Computed values

| Formula | System | Theory | Remark | Result |
|---|---|---|---|---|
| fluorinated monoclinic HfO2(-111), with 18.3 F per nm² | etch step HBr(g) → Br (on 1 Hf) + H (on 1 O), with the surface's Hf-F and Hf-F formed, and O-Hf and Hf-F parted (HBr splitting its H-Br bond, starting over Hf and O), 1.31 nm² cell | rev-vdW-DF2//r²SCAN+rVV10 | not checked against measurements; a higher saddle may lie on the way; the saddle covers only a later part of the step; the surface is metastable, as it has a lower form | activation barrier relative to the adsorbed state 1.02 eV; transition-state energy vs. reactants at infinite separation 0.78 eV; max_(i<j) (Ej − Ei) along the reaction path 1.03 eV |
| Mg_4 cluster on Ru(0001) with a 1/4 ML (2×2) O overlayer in hcp hollow sites | before reaction with the surface | r²SCAN+rVV10 | this method missed its lab check; a larger cell may hold a lower, longer shape; rests on an intact structure that is metastable against reacting with the surface; the slab's magnetism may be an artefact | energy difference between heaped or upright and flat-lying structures (former minus latter) 1.84 eV |